Calculated properties

GGA-PBEsol run on Zr diffusion along the Σ3 (112)[1-10] symmetric tilt grain boundary in fcc Cu (remark: the same calculation in r2SCAN missed its lab check) finished: energy of the substitutional Zr above the most stable state of Zr there = 0.00 eV, energy of the pair of substitutional Zr and a vacancy on Cu sites above the most stable state of Zr there = 0.37 eV, energy of the Zr interstitial or interstitialcy above the most stable state of Zr there = 1.05 eV
r2SCAN on HSE06 geometries run on periclase (magnesium oxide), Ga-Na pair (Ga_Mg–Na_Mg), charge -1, spin 1/2, about C2v symmetry, nucleus: Ga with 6 O at 2.08 to 2.29 Å, part of the defect and with the most spin (remark: this charge is never the stable one) finished: net spin on the atom (in its Voronoi cell) = 0.384 electrons
LAK on r2SCAN geometries run on amorphous ternary oxide containing gallium and zinc in a mole ratio of 1 to 1, Zn atom (neighbours O at 1.92, 1.94 and 2.08 Å; H at 1.59 Å; nearest metal Zn at 2.83 Å; 1.59 Å from the defect) at interstitial H (charge -1; as H on metal; nearest metals Zn at 1.6 Å, Zn at 1.8 Å, Ga at 3.1 Å, Ga at 3.1 Å and Zn at 3.3 Å) (remark: such values missed their lab check; a learned potential made the glass; usually not the lowest form at this charge; the sign means little, as η is near 1) finished: quadrupole coupling C_Q of ⁶⁷Zn = 18.8 MHz, field-gradient asymmetry η = 0.90
TASK run on three-N-backbonded Ga dangling bond plus NH2 near the interface between SiO2 and the polar faces of GaN, 0.7 Å into the GaN from interface 1, the Ga face, (0001), of GaN against SiO2 (remark: one site in one model; a metastable level in HSE06; a lower structure may be missing; the passivant also bonds to other atoms; its depth differs with its charge; the same calculation in HSE06 missed its lab check) finished: transition level above valence band of GaN (+2/+1) = 0.11 eV
r²SCAN run on wurtzite gallium nitride, Ca-F pair (Ca_Ga–F_N), charge +1, Cs symmetry, atom: the defect's F, with 3 Ga and 1 Ca as neighbours finished: single-atom (Einstein) wavenumber (stiffest axis, with all other atoms held) = 363 cm-1, single-atom (Einstein) wavenumber (middle axis, with all other atoms held) = 268 cm-1, single-atom (Einstein) wavenumber (softest axis, with all other atoms held) = 231 cm-1
r2SCAN with semicore states run on amorphous In-Ga-Zn oxide (In:Ga:Zn = 5:1:6), O atom (bonded to 3 In and 1 Zn at 2.05 to 2.37 Å), defect-free, quenched sample 5 (remark: such values missed their lab check; a learned potential made the glass) finished: quadrupole coupling C_Q of ¹⁷O = 2.18 MHz
rev-vdW-DF2 run on reaction ZrCp2Cl* → ZrCpCl* + (Cp)* on Si-terminated ZrSi2(021) (axes c < a < b) (remark: this method missed its lab check; DFT didn't follow the whole path) finished: activation barrier from the adsorbed reactant = 1.05 eV
HSE06 on r2SCAN geometries run on amorphous ternary oxide containing indium and zinc in a mole ratio of 1 to 1, O atom (bonded to 4 In; to 3 In without the defect; 3.82 Å from the defect) at interstitial H (charge -1; as a hydroxyl; nearest metals Zn at 2.6 Å, Zn at 2.6 Å, In at 2.7 Å, In at 2.7 Å and Zn at 3.0 Å) (remark: such values missed their lab check; a learned potential made the glass; it may ionize in a larger cell; metals trap two of the electrons, and in HSE06 such forms are almost never as stable as charge +1; includes a lasting rearrangement of the glass) finished: quadrupole coupling C_Q of ¹⁷O = 4.36 MHz
HSE run on HfZrO4 [Pc], La on Zr's site next to W on Hf's site, an ordered alloy, in its lowest form at each charge (remark: the supercell may bias an open shell's anisotropy; not checked against measurements) finished: slope of the formation energy with tensile biaxial strain in the (001) plane (charge 0) = -170 meV/%, slope of the formation energy with tensile strain under uniaxial stress along [100] (charge 0) = -42 meV/%
r2SCAN+rVV10 run on Al(100) + 3.1 N/nm² (adsorbed on the bare surface), reaction NH3(g) → N(surface) + 3/2 H2(g), 1.27 nm² cell (remark: this method missed its lab check; a rebuilt layer, which a real surface needn't reach) finished: mean reaction energy (from zero up to this coverage) = -0.72 eV
rev-vdW-DF2 run on reaction H2* → 2 H* on Al-terminated RuAl(100) precovered with 7.4 CH3 per nm², 1.07 nm² cell (remark: not checked against measurements; a stray imaginary mode, so a lower structure may lie near) finished: reaction energy (each species adsorbed separately) = -0.71 eV
DD-r2SCAN run on α-aluminum oxide [R-3c], substitutional Mo on the Al site, net spin 3 μB at charge 0 and 2 μB at charge -1 finished: mass-weighted displacement ΔQ between the charge states (0/-1) = 1.26 amu^½ Å, largest displacement of an atom between the charge states (0/-1) = 0.10 Å
harmonic transition-state theory on RPBE//rev-vdW-DF2 run on Ni(iPr-amd)2* → Ni(CH3CH(CH2)NC(CH3)NCH(CH3)CH3)(iPr-amd)* + H* on Al/Ni-terminated NiAl(110) with 3.0 C2H5 per nm² preadsorbed, 1.64 nm² cell, iPr-amd: N,N'-diisopropylacetamidinate (remark: the surface itself rearranges; any barrier to entering the layer is left out; may be too fast, as any rise to the separated fragments isn't counted) finished: log10 of the reaction probability per collision from the gas (300 °C, if the layer doesn't block it) = -47.2
PBEsol ΔSCF on r2SCAN+rVV10 geometries run on bare Ir(111) surface, C atom (in C4H13NSi2; bonded to 3 H and Si; one of 4 alike) of reacted SiMe3(NHSiMe3) (split into C4H13NSi2 (on Ir) and 2 × CH3 (on Ir)), coverage 0.98 per nm² (remark: not checked against measurements; other products may be lower; a charge-transfer final state, so the main line may lie higher) finished: core-level C 1s binding-energy shift (relative to C bonded to 3 H and Si in gaseous SiMe3(NHSiMe3), after adding the adsorbate-free surface's work function) = 0.08 eV
LAK on r2SCAN geometries run on amorphous ternary oxide containing indium and gallium in a mole ratio of 2 to 1, In atom (bonded to 5 O; 3.72 Å from the defect) at an O vacancy (charge +2; the missing O was bonded to 1 In and 2 Ga; nearest metals Ga at 2.1 Å, Ga at 2.2 Å, In at 2.3 Å, Ga at 3.2 Å and In at 3.5 Å) (remark: such values missed their lab check, which had only other elements; a learned potential made the glass) finished: quadrupole coupling C_Q of ¹¹⁵In = -217 MHz
B3LYP-D4/C-PCM run on Si–O bond cleavage in Si(OSiH3)3-OSiH3 (SiO2 cluster model) by OH⁻ and N(CH3)4⁺ in aqueous solution, 3 further explicit waters, etchant at 1 mol/L, its parts already together, associative path (remark: this method missed its lab check) finished: Gibbs energy rise at 25 °C (between the two points that set ωB97M-V's barrier) = 58.4 kJ/mol
DD-RSH-CAM run on rutile germania [P42/mnm], substitutional W on the Ge site (remark: spin-orbit coupling matters here, and is left out; less sure for a partly filled d or f shell; the host's gap may be too wide) finished: transition level above valence band (+2/+1) = 2.34 eV, transition level below conduction band (+2/+1) = 2.86 eV
RPBE//rev-vdW-DF2 run on the reaction TiI4* → TiI3* + I* on Si-terminated C54-TiSi2(111) precovered with 5.9 I per nm², 1.36 nm² cell (remark: the layer has a lower arrangement that the search missed; the surface itself rearranges; only an estimate, as no saddle converged) finished: energy of the transition state relative to the gas-phase reactant = 4.86 eV
BEEF-vdW on rev-vdW-DF2 geometries run on bare Ag(111), ordered monolayer of the amine C12H27N (R-NH2 → RNH2*, R = dodecyl), 4.63 molecules per nm², 1 per cell (remark: not checked against measurements) finished: reaction energy per molecule (from the uncoated surface and the gas, negative if favourable) = -0.92 eV, work function of the uncoated surface = 4.65 eV
r2SCAN on HSE06 geometries run on rutile (titanium dioxide), substitutional Co on the Ti site, charge 0, spin 1/2, about C1 symmetry, nucleus: Co with 6 O at 1.85 to 1.91 Å, part of the defect and with the most spin (remark: a lower, rearranged state exists) finished: net spin on the atom (in its Voronoi cell) = 0.827 electrons
DD-r2SCAN run on wurtzite AlN [P63mc], Ir on Al's site, net spin 2 μB at charge 0 and 3 μB at charge -1 finished: mass-weighted displacement ΔQ between the charge states (0/-1) = 4.18 amu^½ Å, largest displacement of an atom between the charge states (0/-1) = 0.32 Å
HSE06 ΔSCF run on SiO2 on 4H-SiC(11-20), C atom (bonded to 1 C at 1.51 Å and 3 Si at 1.96 to 1.99 Å; 1.6 Å from the defect's centre; 5.5 Å into the 4H-SiC from the interface) at a Si vacancy (charge +2; 6.8 Å into the 4H-SiC from the interface) in a stack (remark: atoms' shifts narrowly missed their lab check; one small model of the interface; atoms move off their sites) finished: core-level C 1s binding-energy shift (relative to the same atom without the defect) = 1.87 eV
r2SCAN ΔSCF on r2SCAN+rVV10 geometries run on bare Rh(111) surface, C atom (bonded to 3 H and C; one of 3 alike) of intact adsorbed dicobalt hexacarbonyl tert-butylacetylene, coverage 1.01 per nm² (remark: its lab check passed, but had no case like this; partly dissociated, with a bond stretched by over 18%; at best metastable, as a reacted form is lower; a charge-transfer final state, so the main line may lie higher) finished: core-level C 1s binding energy (from the Fermi level, calibrated to one measured line) = 284.04 eV
r2SCAN+rVV10 run on clean dimer-reconstructed Si(001)-2×1, four dimers per supercell, neutral In atom on Si's site, 1.18 nm² cell finished: mean length of the In atom's bonds to the host (in the sixth atomic layer) = 2.54 Å, mean length of the In atom's bonds to the host (in the ninth atomic layer) = 2.53 Å